(11-20) BeHfSi surface (P63/mmc), t_film = 3.7 Å | GAM | surface energy σ: 2.9 J m-2
(11-20) RbLi2YCl6 surface (R-3), t_film = 6.5 Å | HISS (remark: doubtful: it includes the strain energy of another functional's geometry) | surface energy σ: 0.2 J m-2